- Ag-In compound Ag₇In₆ (R-3m, no. 166), (10-11) slab, d_slab = 14.4 Å: HSE12 (remark: doubtful: it includes the strain energy of another functional's geometry) surface energy 0.55 J/m²
- Ca-Zn-Ga compound CaZn₃Ga (I4mm, no. 107), (100) slab, d_slab = 8.3 Å: HISS (remark: doubtful: it includes the strain energy of another functional's geometry) surface energy 0.94 J/m²
- Sc-Zr-Rh compound Sc₄ZrRh₅ (P4/mmm, no. 123), (110) slab, d_slab = 4.5 Å: PET-OMat-S (machine-learned potential) surface energy 1.42 J/m²
- L12 TaIr₃ (Pm-3m, no. 221), (311) slab, d_slab = 4.7 Å: DFT (r2SCAN) surface energy 3.32 J/m²
- Sc-Zn-Al compound Sc₃Zn₄Al₂ (C2/m, no. 12), (001) slab, d_slab = 14.5 Å: HSE03 (remark: doubtful: it includes the strain energy of another functional's geometry) surface energy 1.23 J/m²
- tantalum vanadium silicide (Ta₂VSi₂) (P4/mbm, no. 127), (100) slab, d_slab = 12.9 Å: PET-OMat-S (machine-learned potential) surface energy 2.52 J/m²
- anticotunnite lithium oxide, (001) slab, d_slab = 8.7 Å: DFT (r2SCAN) surface energy 0.70 J/m²
- titanium tin oxide (Ti₂SnO₆) (P-31m, no. 162), (11-20) slab, d_slab = 10.0 Å: rigid-ion Morse (force field) surface energy 1.67 J/m²
- potassium sodium phosphide (KNa₂P) (Fm-3m, no. 225), (110) slab, d_slab = 7.6 Å: PET-OMat-S (machine-learned potential) surface energy 0.36 J/m²
- CuSn2 (Pnma), (001) surface, 11.7 Å film: hybrid DFT (HSE06) (remark: doubtful: it includes the strain energy of another functional's geometry) surface energy 0.45 J/m²
- In₄PSb₃ (R3m, no. 160), (11-20) slab, d_slab = 9.0 Å: DFT (PBEsol) surface energy 0.42 J/m²
- BaPt2As (I-42d), (110) surface, 7.3 Å film: MS-B86bl (remark: doubtful: it includes the strain energy of another functional's geometry) surface energy 0.81 J/m²
- Pt-Au compound PtAu₃ (P-6m2, no. 187), (11-20) slab, d_slab = 4.2 Å: DFT (PBEsol) surface energy 1.52 J/m²
- Pt-Pd-Cu compound Pt₄PdCu₄ (I4/mmm, no. 139), (100) slab, d_slab = 8.0 Å: r2SCAN+SOC (remark: doubtful: it includes the strain energy of another functional's geometry) surface energy 2.21 J/m²
- Ag-Zn-In compound Ag₃ZnIn₈ (Pm-3m, no. 221), (111) slab, d_slab = 7.5 Å: r2SCAN+D4 surface energy 0.70 J/m²
- titanium ruthenium boride (Ti₂RuB₂) (P4/mbm, no. 127), (100) slab, d_slab = 11.6 Å: r2SCAN+rVV10 surface energy 4.03 J/m²
- Cr2O3 (Immm), (010) surface, 3.9 Å film: MACE-MPA-0 (machine-learned potential) (remark: not the ground state) surface energy 1.05 J/m²
- barium gold germanide (BaAu₃Ge) (I4mm, no. 107), (100) slab, d_slab = 11.9 Å: DFT (PBEsol) surface energy 0.76 J/m²
- strontium gold phosphide (SrAuP) (I-4m2, no. 119), (100) slab, d_slab = 4.3 Å: DFT (r2SCAN) surface energy 0.92 J/m²
- Co-Pt-Cu compound CoPt₂Cu₄ (Immm, no. 71), (100) slab, d_slab = 5.3 Å: WC (remark: doubtful: it includes the strain energy of another functional's geometry) surface energy 2.31 J/m²
- YPdGa (Pnma), (001) surface, 7.5 Å film: PET-MAD-S 1.6 (machine-learned potential) surface energy 1.61 J/m²
- Ba2YOsO6 (Fm-3m), (110) surface, 11.8 Å film: MACE-MPA-0 (machine-learned potential) (remark: not the ground state) surface energy 1.16 J/m²
- iron arsenide (Fe₃As) (Pm-3m, no. 221), (111) slab, d_slab = 8.3 Å: MS-B86bl (remark: doubtful: it includes the strain energy of another functional's geometry) surface energy 1.34 J/m²
- RhAsP (P2₁/c, no. 14), (001) slab, d_slab = 5.5 Å: DFT-LDA (remark: doubtful: it includes the strain energy of another functional's geometry) surface energy 1.46 J/m²
- Cu₃SbTe₄ (Pmn2₁, no. 31), (110) slab, d_slab = 11.1 Å: DFT (PBEsol) surface energy 0.33 J/m²
- magnesium beryllium phosphide (MgBe₂P₂) (P-3m1, no. 164), (11-20) slab, d_slab = 12.7 Å: SevenNet-l3i5 (machine-learned potential) surface energy 0.82 J/m²
- La6In2N (Fm-3m), (111) surface, 17.5 Å film: hybrid DFT (HSE06) (remark: doubtful: it includes the strain energy of another functional's geometry) surface energy 0.80 J/m²
- Ta-Nb compound Ta₂Nb₉ (C2/m, no. 12), (001) slab, d_slab = 12.4 Å: hybrid DFT (HSE06) (remark: doubtful: it includes the strain energy of another functional's geometry) surface energy 2.69 J/m²
- PtSbAs (P2₁3, no. 198), (001) slab, d_slab = 6.2 Å: DFT (PBEsol) surface energy 0.98 J/m²
- Cd₃ZnS₂Te₂ (P3m1, no. 156), (11-20) slab, d_slab = 6.4 Å: DFT (PBEsol) surface energy 0.29 J/m²
- Hf₄BiAsP₂ (P-6m2, no. 187), (11-20) slab, d_slab = 3.7 Å: DFT (PBEsol) surface energy 1.32 J/m²
- lithium orthotantalate (C2/m, no. 12), (010) slab, d_slab = 6.1 Å: HISS+SOC (remark: doubtful: it includes the strain energy of another functional's geometry) surface energy 1.26 J/m²